With harmonic transition-state theory on RPBE//rev-vdW-DF2, we obtain for decomposition of adsorbed CH₃OH to adsorbed CH₃ and adsorbed OH on Mo(110) with 10.7 preadsorbed F atoms per nm² (1.12 nm² surface supercell) (remark: the layer has a lower arrangement that the search missed; counts from the reactant's rearranged layer; the top may be too high, as its layer is in a higher form than the reactant's) a log10 of the backward rate constant in s⁻¹ (300 °C, per site at unit coverages) of -8.0. Calculations on the reaction AlCpI2* → AlI2* + (Cp)* on Al/Co-terminated CoAl(110) with harmonic transition-state theory on rev-vdW-DF2 (remark: this method missed its lab check on barriers; a bond is so stretched that an adsorbate may be little more than its pieces; the barrier may be far too high, as the path may not begin at the reactant's lowest pose; only an estimate, as no saddle converged) yield a log10 of the backward rate constant in s⁻¹ (300 °C, per site at unit coverages) of 9.4.